{"formula": "Zn₅SeS₄", "sg": "P3m1", "case": "sulfur-site vacancy", "xc": "r2SCAN+rVV10, against HSE06's band edges", "defect's donor level, below the conduction-band bottom [eV]": 1.94, "defect's acceptor level, above the valence-band top [eV]": 2.31, "defect's deepest level, from the nearer band edge [eV]": 0.84}